First-principles data

PET-OMat-S (machine-learned potential) gives AlB2-type yttrium diboride (space group P6/mmm) an enthalpy of formation of -0.57 eV/atom. PBEsol gives trigonal Cl$_{4}$Ir$_{4}$OS$_{3}$ (space group P3m1) (remark: doubtful: it includes the strain energy of another functional's geometry) an enthalpy of formation of -0.38 eV/atom. r²SCAN predicts that orthorhombic BrCsH$_{3}$K$_{3}$ (space group Pmmm) has an enthalpy of formation of -0.69 eV/atom. WC predicts that cubic HgRbTeTl (space group F$\bar{4}$3m) has an enthalpy of formation of -0.41 eV/atom. LDA predicts that monoclinic HfO$_{6}$VW (space group P2) (remark: doubtful: it includes the strain energy of another functional's geometry) has an enthalpy of formation of -2.48 eV/atom. HSE06 predicts that tetragonal K$_{2}$O$_{4}$PTl (space group I$\bar{4}$2m) has an enthalpy of formation of -1.95 eV/atom. PET-OMat-S (machine-learned potential) gives BeZn4Se3Te2 (space group Imm2) an enthalpy of formation of -0.58 eV/atom. r2SCAN+rVV10 predicts that tetragonal CuNiSn$_{4}$ (space group P4/mmm) has an enthalpy of formation of -0.04 eV/atom. optB86b-vdW predicts that hexagonal niobium(IV) selenide (space group P6$_{3}$/mmc) (remark: doubtful: it includes the strain energy of another functional's geometry) has an enthalpy of formation of -0.87 eV/atom. LDA gives monoclinic Ga$_{2}$In$_{2}$SSe$_{3}$ (space group Cm) (remark: doubtful: it includes the strain energy of another functional's geometry) an enthalpy of formation of -0.52 eV/atom. HSE06 gives MgHg2Cd2S5 (space group Imm2) an enthalpy of formation of -0.73 eV/atom. r²SCAN gives FrRbAg2TeSe (space group C2/m) an enthalpy of formation of -0.77 eV/atom. r²SCAN gives orthorhombic AlGaMgO$_{4}$ (space group Cmc2$_{1}$) an enthalpy of formation of -2.71 eV/atom. RPA@r2SCAN gives cubic CuNiScSn (space group F$\bar{4}$3m) an enthalpy of formation of -0.50 eV/atom. r2SCAN+SOC gives orthorhombic trititanium tetranitride (space group Pnma) (remark: doubtful: it includes the strain energy of another functional's geometry) an enthalpy of formation of -1.59 eV/atom. HSE06 gives orthorhombic AgAuMgPd (space group Pmmm) an enthalpy of formation of -0.51 eV/atom. MACE-MPA-0 (machine-learned potential) gives tetragonal BrInO$_{4}$P$_{2}$ (space group P4/mmm) an enthalpy of formation of -1.01 eV/atom. HSE06 gives cubic AsNiRh (space group F$\bar{4}$3m) (remark: doubtful: it includes the strain energy of another functional's geometry) an enthalpy of formation of -0.46 eV/atom. PET-MAD-S 1.6+D3(BJ) (machine-learned potential) predicts that rhombohedral Cd$_{2}$Hg$_{3}$S$_{5}$ (space group R3m) has an enthalpy of formation of -0.50 eV/atom. HSE06+D3(BJ) gives monoclinic S$_{6}$Sc$_{3}$Y (space group Cm) an enthalpy of formation of -2.29 eV/atom. HSE06 gives Ti6Zn4AlCd (space group C2/m) (remark: doubtful) an enthalpy of formation of -0.24 eV/atom. SCAN predicts that ZrNbB4 (space group Pmmm) (1 + 1 superlattice) has an enthalpy of formation of -0.86 eV/atom. rev-vdW-DF2 predicts that Sn5Si3 (space group Cm) has an enthalpy of formation of 0.14 eV/atom. r²SCAN gives tetragonal C$_{5}$Hf$_{2}$Si$_{3}$ (space group I$\bar{4}$m2) an enthalpy of formation of -0.23 eV/atom.